Calculated properties

At the DFT-r2SCAN level, Cu3Ba2P4 (space group Ibam) shows a shear modulus of 43.2 GPa, a Young's modulus of 108 GPa, a Poisson ratio of 0.25, a density of 5.47 g/cm³, a hydrostatic bulk modulus of 73.4 GPa and a universal anisotropy index of 0.30.
According to DFT-r2SCAN, PtLa5 (space group Cm) has a nearest neighbours (La–Pt) of 2.97 Å and a nearest neighbours (La–La) of 3.69 Å.
According to r2SCAN+rVV10, Sr3Sb2Te2S4 (space group R-3m) has an energy of formation of -1.42 eV/atom.
According to r2SCAN+rVV10, Sn2Y5Sb2 (space group Cmce) has a plasma frequency of 1.71 eV, a rms Fermi velocity of 2.38 ×10⁵ m/s, a resistivity times mean free path of 45.3 ×10⁻¹⁶ Ω m², a lowest plasma frequency of 1.07 eV, a highest plasma frequency of 2.00 eV and a resistivity times mean free path along best axis of 34.0 ×10⁻¹⁶ Ω m².